Calculated properties

NbAl3 (I4/mmm), O migration by the interstitial mechanism, in the slowest direction, along [001] | r²SCAN + harmonic transition-state theory (remark: not checked against measurements) | log10 of the diffusion coefficient in m²/s at 100 °C -24.6 | log10 of the diffusion coefficient in m²/s at 400 °C -16.3 | log10 of the diffusion coefficient in m²/s at 800 °C -12.5 | apparent activation energy of the diffusion coefficient at 400 °C 1.38 eV | base-10 logarithm of the Arrhenius prefactor for diffusion in m²/s at 400 °C -6.0
Ge (Fd-3m) doped with 0.463 at.% substitutional Ga (2.0×10²⁰ cm⁻³), periodic dopants in the neutral charge state, undoped r2SCAN lattice vectors, spin-orbit effects omitted, bottom of the conduction band taken at L | TASK on r²SCAN geometries (remark: the same calculation in HSE06 missed its lab check; the band edge that is followed isn't the host's outermost in this method) | theoretical doping-induced change in the separation of the host-like conduction and valence band edges -0.013 eV
a free-standing (-101) film of 8 cation layers cut from monoclinic (P21/c) ZrO2, at +1.5% biaxial strain, bare | r²SCAN+rVV10 (remark: this method missed its lab check) | relative change in interlayer spacing from the bulk value for cation layers 1 and 2 (layer 1 at the surface, mean of the two faces) -12.6 % | relative change in interlayer spacing from the bulk value for cation layers 2 and 3 (layer 1 at the surface, mean of the two faces) -5.9 % | relative change in interlayer spacing from the bulk value for cation layers 3 and 4 (layer 1 at the surface, mean of the two faces) 1.4 % | relative change in interlayer spacing from the bulk value for cation layers 4 and 5 (layer 1 at the surface, mean of the two faces) -4.3 %
H-precovered 4H-SiC(0001) surface with bilayer steps, bare only where the reaction needs open sites, reaction SiCl2(g) → SiCl2* (addition to dangling bonds; the Si atom bridges the two sites) at two neighbouring atoms of a step's edge (bare C and bare C), 2.62 nm² surface cell | r²SCAN+rVV10 (remark: other bonds change too) | ΔE_ZPE of the intrinsic activation barrier (adsorbed state → TS) -0.02 eV | zero-point vibrational contribution to the energy of the activated complex, relative to the separated reactants 0.07 eV | ΔZPE of reaction (separated reactants → product) 0.07 eV